First-principles data

Crystal & System & Theory & Remark & log10 uptake-rate ratio, Ir(111) over HfO$_{2}$, at 400 °C (lower bound) & log10 uptake-rate ratio, Ir(111) over HfO$_{2}$, at 550 °C (lower bound) & Orders of magnitude by which uptake on Ir(111) is faster than on HfO$_{2}$ at 400 °C, upper limit & Orders of magnitude by which uptake on Ir(111) is faster than on HfO$_{2}$ at 550 °C, upper limit \\
\hline
bare iridium(111) versus amorphous HfO$_{2}$, OH coverage 6.7 nm⁻² & initial uptake of MoO2Cl2 with no inhibitor, at 10 Pa precursor & transition-state theory on rev-vdW-DF2//r2SCAN+rVV10 (no better than guessing on published processes) & this method missed its lab check on sticking probabilities; first steps on ideal surfaces, not a film's selectivity; one patch of a glass that a learned potential made; the limits are for a further step that takes 1 s or no time; this approach missed its lab check on selectivity; uptake on Ir(111) may be too high & -3.3 & -5.5 & 0.1 & 0.4 \\